DFT results

r2SCAN ΔSCF on r2SCAN+rVV10 geometries run on hydroxylated monoclinic ZrO2 (-111) facet with 4.5 μ-OH groups per nm², Ga atom (bonded to 3 C, and to O of the surface) of intact adsorbed GaMe3, adsorption density 0.75 nm⁻² (remark: not checked against measurements; a bond of the surface opens) finished: XPS shift ΔEB of Ga 2p3/2 relative to Ga with 3 C neighbours in trimethylgallium vapour = -2.47 eV, initial-state part of the Ga 2p3/2 shift relative to Ga bonded to 3 C in gaseous GaMe3 = -1.26 eV, gallium 2p3/2 core-level shift, final-state component, relative to Ga bonded to 3 C in gaseous trimethylgallium (TMGa) = -1.21 eV
r2SCAN-D4//ωB97X-D3(BJ) run on homogeneous gas reaction Ga(CH3)3 + Br → Ga(CH2)(CH3)2 + HBr (abstraction by Br) (remark: the same calculation in ωB97M-V missed its lab check on activation energies; the saddle lies below the separated products) finished: doublet TS enthalpy relative to isolated reactants (T = 298 K) = 14.0 kJ mol⁻¹
transition-state theory on r2SCAN+rVV10 run on silicon (100) surface in the 2×1 reconstruction with one fluorine atom at each end of every dimer, etch step (*Si)2(*SiF)SiF → the surface without it + SiF2(g) (SiF2 leaving, with its neighbour's F; doped with P; P in place of a subsurface Si, two bonds from the site), lateral cell size: 1.18 nm² (remark: this method missed its lab check on barriers; a state is metallic, and so sensitive to the k-mesh; for the first to leave a perfect terrace; for very heavy doping, and the dopant's effect is uncertain by about 0.1 eV; the products lie above the transition state; the saddle may be that of another motion) finished: log10 rate constant for passage through the transition state (s⁻¹, T = 25 °C) = -49.8, log10 rate constant for passage through the transition state (s⁻¹, T = 250 °C) = -21.5, log10 rate constant for passage through the transition state (s⁻¹, T = 600 °C) = -6.4
DFT (r2SCAN) run on monoclinic hafnium dioxide, yttrium on the hafnium site complexed with hydrogen in an interstitial position, net magnetization 1 μB (q = -1), 0 μB (q = -2), metastable geometry for q = -1 (remark: one charge is never the lowest (negative U); the pair isn't bound at some charges) finished: generalized coordinate change ΔQ, charge states -1/-2 = 4.05 amu^½ Å, peak atomic displacement for the -1/-2 charge-state pair = 0.46 Å
rev-vdW-DF2//r2SCAN+rVV10 run on Ti(NMe2)4 adsorbed on fluorinated rutile SnO2(110), with 4.7 terminal F and 4.7 bridging F per nm², molecularly adsorbed at 0.78 per nm² (remark: not checked against measurements; the gap nearly closes, so it's sensitive to the cell and method; depends on the slab's thickness; at best metastable, as a reacted form is lower in r2SCAN+rVV10) finished: adsorption energy (negative if bound) = -2.32 eV
PBE0-D3(BJ)//ωB97X-D3(BJ) run on metathesis reaction Sn(CH3)2Cl2 + Al(CH3)3 → Sn(CH3)3Cl + Al(CH3)2Cl in the gas phase (remark: not checked against measurements) finished: enthalpy of reaction at 298 K = -60.3 kJ mol⁻¹
r2SCAN on HSE06 geometries run on β-Ga2O3 (space group C2/m), Zn on Ga's site next to interstitial Li, charge +2, spin 1, on the Ga site with 4 O at a mean 1.84 Å, about Cs symmetry, nucleus: Ga with 4 O at 1.83 to 1.86 Å, 3.25 Å from the atom with the most spin finished: ⁶⁹Ga quadrupole coupling constant = -18.1 MHz, site spin magnetisation (Voronoi-cell integration) = -0.005 electrons
HSE06 (relaxed in HSE06) + transition-state theory with r2SCAN prefactors run on H interstitial in amorphous In-Ga-Sn-O (In:Ga:Sn = 4:1:1), 155-atom supercell, sample 3 (remark: a learned potential made the glass; the activation energy is too high, to judge by measurements on In-Ga-Zn oxides; the highest saddle's energy is only estimated) finished: Ea of defect diffusion in charge state +1, 100–400 °C = 1.31 eV, lg(D0 / cm² s⁻¹), charge state +1, Arrhenius fit over 100–400 °C = -1.2
ωB97M-V//ωB97X-D3(BJ) run on gas-phase dissociation Hf(OMe)4(OMe2) → Hf(OMe)3(OMe2) + OCH3 (remark: not checked against measurements) finished: bond strength (BDE, 0 K) = 5.15 eV
DFT (PBEsol) run on germanium (100)-(2×1) surface with one SH group and one hydrogen atom per dimer and the groups lined up on one side of the row, band of the S-H stretch of weakly hydrogen-bonded SH bonded to Ge (3 modes per cell), slab model with a cell area of 1.3 nm² finished: mean length of the bonds involved in the stretch = 1.366 Å
hybrid DFT (HSE06) run on wurtzite zinc(II) oxide, mercury on the zinc site, most stable geometry for each charge state (remark: not checked against measurements) finished: V_rel (q = 0) = 9.3 Å3, slope of the defect formation energy versus biaxial strain in the (001) plane (tensile positive) for charge state 0 = -87 meV/%, ∂E_form/∂ε for [100] uniaxial loading with free lateral relaxation, tensile strain positive, charge 0 = -25 meV/%
HSE06//r2SCAN+rVV10 run on AlN(0001) (0.75 ML NH2 and 0.25 ML NH3 filling the Al top sites) + 2.0 HF adsorbed per nm², reaction HF(g) → HF(surface, split or whole), in-plane supercell area: 1.00 nm2 (remark: not checked against measurements; the polar slab has an unscreened field) finished: cumulative average reaction energy up to this coverage, starting from zero = -1.72 eV, avg. reaction energy, initial coverage 1.0 nm⁻², final coverage as stated = -1.70 eV